gas-phase reaction Mo(CO)5(NCMe) → Mo(CO)4(NCMe) + CO, NCMe: acetonitrile | ωB97M-V//PBE0-D3(BJ) (remark: this method missed its lab check) | ΔG (700 K, 1 bar): 29 kJ mol⁻¹
gas-phase reaction Mo(PF3)5 → Mo(PF3)4 + PF3 | ωB97M-V//PBE0-D3(BJ) (remark: this method missed its lab check) | ΔG (700 K, 1 bar): 34 kJ mol⁻¹